Simulation summary

r2SCAN meta-GGA predicts that monoclinic In₄Ga₅Sn₂ in #10 has an orbital-resolved DOS at EF for In 5s (eV⁻¹ per In atom) of 0.11, an orbital-resolved DOS at EF for In 5p (eV⁻¹ per In atom) of 0.26, an orbital-resolved DOS at EF for Ga 4s (eV⁻¹ per Ga atom) of 0.090, an orbital-resolved DOS at EF for Ga 4p (eV⁻¹ per Ga atom) of 0.27, an orbital-resolved DOS at EF for Sn 5s (eV⁻¹ per Sn atom) of 0.076 and an orbital-resolved DOS at EF for Sn 5p (eV⁻¹ per Sn atom) of 0.39.
r2SCAN meta-GGA predicts that tetragonal ZrZn₂Al₅ in #139 has an average QTAIM atomic volume of Zr of 16.4 Å³, an average QTAIM atomic volume of Zn of 17.3 Å³ and an average QTAIM atomic volume of Al of 16.0 Å³.